{"compound": "the reaction MoO2I2(g) + 3/2 HCHO(g) → Mo(s) + 3/2 CO2(g) + 1/2 H2O(g) + 2 HI(g)", "method": "RPBE//rev-vdW-DF2", "remark": "this method missed its lab check, putting depositions too far uphill", "electronic energy of reaction [eV]": 0.30, "Gibbs free energy change at 200 °C for gaseous reactants and products each at 1 bar [eV]": -0.57, "Gibbs free energy change at 300 °C for gaseous reactants and products each at 1 bar [eV]": -0.73, "Gibbs free energy change at 400 °C for gaseous reactants and products each at 1 bar [eV]": -0.89}
{"compound": "reaction Ru(EtCp)(dmpd)(g) + 4 CH3CH2OH(g) → Ru(s) + 4 CH3CHO(g) + 7 C2H4(g)", "system": "dmpd: 2,4-dimethylpentadienyl", "method": "RPBE//rev-vdW-DF2", "remark": "this method missed its lab check, putting depositions too far uphill", "electronic energy of reaction [eV]": 3.93, "Gibbs free energy change at 200 °C for gaseous reactants and products each at 1 bar [eV]": -1.78, "Gibbs free energy change at 300 °C for gaseous reactants and products each at 1 bar [eV]": -2.81, "Gibbs free energy change at 400 °C for gaseous reactants and products each at 1 bar [eV]": -3.83}
{"compound": "reaction Rh(hfac)(CO)2(g) + 2 CH3OH(g) → Rh(s) + 3/2 C2H2(g) + 6 CO(g) + 6 HF(g)", "system": "hfac: hexafluoroacetylacetonate", "method": "optB88-vdW//rev-vdW-DF2", "remark": "this method missed its lab check, putting depositions too far uphill", "electronic energy of reaction [eV]": 6.56, "Gibbs free energy change at 200 °C for gaseous reactants and products each at 1 bar [eV]": -1.84, "Gibbs free energy change at 300 °C for gaseous reactants and products each at 1 bar [eV]": -3.41, "Gibbs free energy change at 400 °C for gaseous reactants and products each at 1 bar [eV]": -4.99}
{"compound": "reaction IrH(PF3)4(g) + 23/3 NH3(g) → Ir(s) + 23/6 N2(g) + 4 PH3(g) + 12 HF(g)", "method": "r2SCAN+rVV10//rev-vdW-DF2", "remark": "this method missed its lab check, putting depositions too far uphill", "electronic energy of reaction [eV]": 16.25, "Gibbs free energy change at 200 °C for gaseous reactants and products each at 1 bar [eV]": 6.85, "Gibbs free energy change at 300 °C for gaseous reactants and products each at 1 bar [eV]": 5.23, "Gibbs free energy change at 400 °C for gaseous reactants and products each at 1 bar [eV]": 3.60}